First-principles data

Formula  Space group  System  Theory  Remark  Result
Mo₂WNb₂  I4/mmm  -  DFT-HSE06  doubtful: it includes the strain energy of another functional's geometry  formation energy -0.1 eV per atom
Sc2NO  R-3m  -  MACE-MPA-0 (machine-learned potential)  -  volume 11 Å³ per atom
rock-salt niobium(IV) carbide  Fm3̄m  -  PBEsol+DMFT  -  largest lasting moment of a d shell in the paramagnet 0.070 μB; largest instantaneous moment of a d shell 1.654 μB; mass enhancement of the quasiparticles 1.054
Mo₃Nb₅  P4/mmm  P = 4.5 GPa  HSE12s  -  density of states within about 0.2 eV of the Fermi level 0.711 states/eV per atom
Ca2Rh3Sb  R-3m  -  DFT-PBEsol  -  formation energy -0.6 eV per atom
HgNaSbO₄  I4̄  -  DFT-r2SCAN  -  volume 18 Å³ per atom
SnLaSbSe₆  P312  -  MACE-MPA-0 (machine-learned potential)  without LO-TO splitting  highest zone-center phonon frequency 172 cm⁻¹
TiZrSi  I4/mmm  biaxially strained by +2.4% in the (001) plane  DFT (LDA)  -  density of states within about 0.2 eV of the Fermi level 0.982 states/eV per atom; energy relative to the unstrained cell 17.40 meV/atom; mean in-plane stress, positive in tension 6.596 GPa
Al₅PtTaTi  Pmm2  -  mBEEF  -  density of states within about 0.2 eV of the Fermi level 0.471 states/eV per atom
AlCsS₂  C2/c  ε_[010] = +2.4%, uniaxial  DFT-PBEsol  -  energy relative to the unstrained cell 0.954 meV/atom; uniaxial stress, positive in tension 0.416 GPa
InGa2P2Sb  Imm2  -  DFT-r2SCAN  without LO-TO splitting  highest zone-center phonon frequency 336 cm⁻¹
HfTiSn2C4  P3m1  -3% biaxial strain in the (11-20) plane  DD-RSH-CAM+SOC  -  theoretical band gap 1.7 eV
AuRb₄I₂Cl  P2/m  -  MACE-MPA-0+D3(BJ) (machine-learned potential)  -  shear modulus (Hill average) 6.28 GPa; Young's modulus (Hill average) 16.41 GPa; Poisson's ratio (Hill average) 0.306; longitudinal speed of sound in a polycrystal 2.354 km/s; transverse speed of sound in a polycrystal 1.243 km/s; elastic Debye temperature 118.8 K
In4NAs3  P3m1  -  DFT-r2SCAN  without LO-TO splitting  highest zone-center phonon frequency 501 cm⁻¹
SnCuLuS₃  P2₁/m  -  DFT-r2SCAN  -  hole mass (harmonic mean over directions) 0.729 m_e; shear modulus (Hill average) 24.57 GPa; Young's modulus (Hill average) 62.65 GPa; Poisson's ratio (Hill average) 0.275; longitudinal speed of sound in a polycrystal 3.660 km/s
LiNbO3-type magnesium metasilicate  -  -  TPSS  -  mean electron effective mass 0.40 electron masses
Ta₄CO  C2/m  -  DFT-r2SCAN  -  mean distance from the O site to its 6 nearest neighbours 2.233 Å
GaZnTiLi  Pmmm  -  r2SCAN+D3(BJ)-ATM  -  density of states within about 0.2 eV of the Fermi level 0.462 states/eV per atom; mean Fermi velocity 4.394 10⁵ m/s
Ru₃Sc₃Ge₂Si  P6̄2m  -  MACE-MPA-0 (machine-learned potential)  -  elastic constant C44 93.00 GPa; Poisson's ratio (Hill average) 0.287; longitudinal speed of sound in a polycrystal 5.994 km/s; transverse speed of sound in a polycrystal 3.278 km/s; elastic Debye temperature 431.6 K
Al₂PSb  P3m1  biaxially strained by +3% in the (0001) plane  PET-OMAD-S (machine-learned potential)  -  lowest optical phonon at the zone centre (negative if imaginary) 69.11 cm⁻¹
VSbO₅  P4/nmm  -  evGW0@r2SCAN  -  theoretical smallest direct gap 4.617 eV
ZnCuPtW  F4̄3m  -  DFT-PBEsol  without LO-TO splitting  highest zone-center phonon frequency 181 cm⁻¹
Nb3Mn2Fe  P4/mmm  -  DFT-r2SCAN  without LO-TO splitting  highest zone-center phonon frequency 286 cm⁻¹
Al₂InScN₄  P2/m  P = 4 GPa  DFT-r2SCAN  -  volume 10 Å³ per atom